According to r²SCAN+rVV10, GaN:Mg (layered hexagonal, planarity enforced, Mg = 12.5% of cations, compensating V_N = 4.17% of N sites) (zero external stress, random alloy modelled by one Ga₄₂Mg₆N₄₆ SQS) has a volume/cation of 22.33 Å^3 and a ratio of lattice constants c/a of 1.367. At the PBEsol on r²SCAN geometries level, Sr_i in amorphous Al₂O₃ (lowest-energy site per supercell, averaged over supercells) (remark: not checked against measurements; a learned potential made the glass; charge or spin leaves the guest in some cells; this method may prefer other sites; a charge between them is left out, as it didn't stay on the guest) shows a (0/+2) thermodynamic transition level above the valence band edge of 3.36 eV. According to LAK on r²SCAN geometries, an O atom (bonded to 3 Ga; 2.92 Å from the defect) at an O vacancy holding one H (charge +1; as H on metal; the missing O was bonded to 3 Ga; nearest metals Ga at 1.8 Å, Ga at 2.0 Å, Ga at 2.3 Å, Ga at 3.1 Å and Ga at 3.2 Å) in Ga₂O₃ in the amorphous state (remark: such values missed their lab check; a learned potential made the glass) has a ¹⁷O quadrupole coupling C_Q (eQV_zz/h) of 5.19 MHz. According to ωB97M-V//ωB97X-D3(BJ), the electron-induced heterolysis GeCl(NH₂) → GeCl⁺ + NH₂⁻ in the gas phase (remark: not checked against measurements) has a 0 K thermochemical limit for the reaction of 10.39 eV.